When Sr2ScBiO6 in R-3 (same cell size and shape as Ba2ScBiO6) is calculated with r²SCAN, the minimum optical phonon frequency ω_min at the Γ point (imaginary modes negative) is -33.21 cm-1. We ran r²SCAN on Mg2LaTaO6 in C2/m and found that its minimum optical phonon frequency ω_min at the Γ point (imaginary modes negative) is -114.4 cm-1, its ε_∞ (isotropic average) is 3.868 and its long-wavelength refractive index n_∞ averaged over polarisation directions is 1.967. We ran PET-MAD-S 1.6 (machine-learned potential) on NaCdP in F-43m and found that its minimum optical phonon frequency ω_min at the Γ point (imaginary modes negative) is 158.2 cm-1. When FePt2Pd in P4/mmm is calculated with HSE06 (remark: not the ground state), the minimum optical phonon frequency ω_min at the Γ point (imaginary modes negative) is 69.33 cm-1. When RaAlInTe4 in I222 (-1.2% axial strain in the [100] direction) is calculated with PET-MAD-S 1.6 (machine-learned potential), the minimum optical phonon frequency ω_min at the Γ point (imaginary modes negative) is 19.34 cm-1. When alpha-PbO2 (under +1.2% shear between [001] and [100]) is calculated with PET-MAD-S 1.6 (machine-learned potential), the minimum optical phonon frequency ω_min at the Γ point (imaginary modes negative) is 83.77 cm-1. We ran SevenNet-0 (machine-learned potential) on CrNi5 in F-43m (remark: not the ground state) and found that its minimum optical phonon frequency ω_min at the Γ point (imaginary modes negative) is -88.95 cm-1. When BeZnSnPbSb4 in I-4 is calculated with PET-OMat-S (machine-learned potential), the minimum optical phonon frequency ω_min at the Γ point (imaginary modes negative) is 45.15 cm-1.